{"formula": "lanthanum and vanadium co-doped ZrO2, monoclinic P21/c polymorph, 9.38% and 9.38% of cation sites respectively", "case": "stress-free, one quasi-random Zr26La3V3O64 cell", "xc": "r2SCAN+rVV10", "mean Born effective charge of La [e]": 4.33, "mean Born effective charge of Zr [e]": 5.39, "mean Born effective charge of V [e]": 5.51, "mean Born effective charge of O [e]": -2.65}